[r²SCAN+rVV10] amorphous As16S84 (remark: a learned potential made the glass; its conductivities tend to be high): minimum thermal conductivity at 300 K (Cahill-Pohl model) = 0.29 W m⁻¹ K⁻¹, Cahill–Pohl κ_min in the high-temperature limit = 0.30 W m⁻¹ K⁻¹, P-wave velocity VP = 2.34 km/s, vT = 1.24 km/s
[r²SCAN+rVV10] amorphous silicon aluminum hafnium oxide (Al/(Si+Al+Hf) = 0.42, Hf/(Si+Al+Hf) = 0.13) (remark: a learned potential made the glass): minimum thermal conductivity at 300 K (Cahill-Pohl model) = 1.1 W m⁻¹ K⁻¹, Cahill–Pohl κ_min in the high-temperature limit = 1.3 W m⁻¹ K⁻¹, P-wave velocity VP = 5.78 km/s, vT = 3.32 km/s
[r²SCAN+rVV10] amorphous C71Si29 at 2.052 g/cm³ (remark: a learned potential made the glass): minimum thermal conductivity at 300 K (Cahill-Pohl model) = 1.4 W m⁻¹ K⁻¹, Cahill–Pohl κ_min in the high-temperature limit = 2.0 W m⁻¹ K⁻¹, P-wave velocity VP = 9.16 km/s, vT = 5.40 km/s
[r²SCAN+rVV10] amorphous Te-Si-Ge (33 at.% Si and 32 at.% Ge, balance Te) (remark: a learned potential made the glass; its conductivities tend to be high): minimum thermal conductivity at 300 K (Cahill-Pohl model) = 0.44 W m⁻¹ K⁻¹, Cahill–Pohl κ_min in the high-temperature limit = 0.45 W m⁻¹ K⁻¹, P-wave velocity VP = 3.47 km/s, vT = 2.01 km/s
[r²SCAN+rVV10] amorphous Ta54Lu35Al11 oxide (remark: a learned potential made the glass): minimum thermal conductivity at 300 K (Cahill-Pohl model) = 0.84 W m⁻¹ K⁻¹, Cahill–Pohl κ_min in the high-temperature limit = 0.91 W m⁻¹ K⁻¹, P-wave velocity VP = 4.38 km/s, vT = 2.34 km/s
[r²SCAN+rVV10] amorphous SiAlYON (20.6 at.% Si, 9.1 at.% Al, 8.4 at.% Y, 50.7 at.% O and 11.1 at.% N) (remark: a learned potential made the glass): minimum thermal conductivity at 300 K (Cahill-Pohl model) = 1.1 W m⁻¹ K⁻¹, Cahill–Pohl κ_min in the high-temperature limit = 1.4 W m⁻¹ K⁻¹, P-wave velocity VP = 6.35 km/s, vT = 3.57 km/s
[r²SCAN+rVV10] amorphous Sb15Si15Se70 (remark: a learned potential made the glass; its conductivities tend to be high): minimum thermal conductivity at 300 K (Cahill-Pohl model) = 0.24 W m⁻¹ K⁻¹, Cahill–Pohl κ_min in the high-temperature limit = 0.25 W m⁻¹ K⁻¹, P-wave velocity VP = 2.10 km/s, vT = 1.13 km/s
[r²SCAN+rVV10] amorphous tantalum lanthanum oxide (Ta0.85La0.15O2.35) (remark: a learned potential made the glass): minimum thermal conductivity at 300 K (Cahill-Pohl model) = 0.71 W m⁻¹ K⁻¹, Cahill–Pohl κ_min in the high-temperature limit = 0.75 W m⁻¹ K⁻¹, P-wave velocity VP = 3.83 km/s, vT = 2.08 km/s
[r²SCAN+rVV10] amorphous HfAlScON (24.6 at.% Hf, 10.2 at.% Al, 6.1 at.% Sc, 29.5 at.% O and 29.5 at.% N) (remark: a learned potential made the glass): minimum thermal conductivity at 300 K (Cahill-Pohl model) = 0.99 W m⁻¹ K⁻¹, Cahill–Pohl κ_min in the high-temperature limit = 1.1 W m⁻¹ K⁻¹, P-wave velocity VP = 5.29 km/s, vT = 2.78 km/s
[r²SCAN+rVV10] amorphous zinc indium gallium silicon oxide (In/(Zn+In+Ga+Si) = 0.2, Ga/(Zn+In+Ga+Si) = 0.17, Si/(Zn+In+Ga+Si) = 0.17) (remark: a learned potential made the glass): minimum thermal conductivity at 300 K (Cahill-Pohl model) = 0.93 W m⁻¹ K⁻¹, Cahill–Pohl κ_min in the high-temperature limit = 1.0 W m⁻¹ K⁻¹, P-wave velocity VP = 4.93 km/s, vT = 2.55 km/s
[r²SCAN+rVV10] amorphous Si0.672N0.328:H (36 at.% H, 2.066 g/cc) (remark: a learned potential made the glass): minimum thermal conductivity at 300 K (Cahill-Pohl model) = 1.2 W m⁻¹ K⁻¹, Cahill–Pohl κ_min in the high-temperature limit = 1.5 W m⁻¹ K⁻¹, P-wave velocity VP = 6.78 km/s, vT = 3.91 km/s
[r²SCAN+rVV10] amorphous silicon titanium aluminum zirconium oxide (Ti/(Si+Ti+Al+Zr) = 0.25, Al/(Si+Ti+Al+Zr) = 0.08, Zr/(Si+Ti+Al+Zr) = 0.06) (remark: a learned potential made the glass): minimum thermal conductivity at 300 K (Cahill-Pohl model) = 1.0 W m⁻¹ K⁻¹, Cahill–Pohl κ_min in the high-temperature limit = 1.2 W m⁻¹ K⁻¹, P-wave velocity VP = 5.58 km/s, vT = 3.27 km/s
[r²SCAN+rVV10] amorphous S-Si-Ag (29 at.% Si and 8 at.% Ag, balance S) (remark: a learned potential made the glass; its conductivities tend to be high): minimum thermal conductivity at 300 K (Cahill-Pohl model) = 0.51 W m⁻¹ K⁻¹, Cahill–Pohl κ_min in the high-temperature limit = 0.53 W m⁻¹ K⁻¹, P-wave velocity VP = 3.75 km/s, vT = 2.06 km/s
[r²SCAN+rVV10] amorphous Ge33Te39Se28 (remark: a learned potential made the glass; its conductivities tend to be high): minimum thermal conductivity at 300 K (Cahill-Pohl model) = 0.27 W m⁻¹ K⁻¹, Cahill–Pohl κ_min in the high-temperature limit = 0.28 W m⁻¹ K⁻¹, P-wave velocity VP = 2.37 km/s, vT = 1.32 km/s
[r²SCAN+rVV10] amorphous As15Ge13Se72 (remark: a learned potential made the glass; its conductivities tend to be high): minimum thermal conductivity at 300 K (Cahill-Pohl model) = 0.24 W m⁻¹ K⁻¹, Cahill–Pohl κ_min in the high-temperature limit = 0.25 W m⁻¹ K⁻¹, P-wave velocity VP = 2.08 km/s, vT = 1.12 km/s
[r²SCAN+rVV10] amorphous tin gallium zinc oxide (Ga/(Sn+Ga+Zn) = 0.27, Zn/(Sn+Ga+Zn) = 0.09) (remark: a learned potential made the glass): minimum thermal conductivity at 300 K (Cahill-Pohl model) = 1.0 W m⁻¹ K⁻¹, Cahill–Pohl κ_min in the high-temperature limit = 1.1 W m⁻¹ K⁻¹, P-wave velocity VP = 5.37 km/s, vT = 2.81 km/s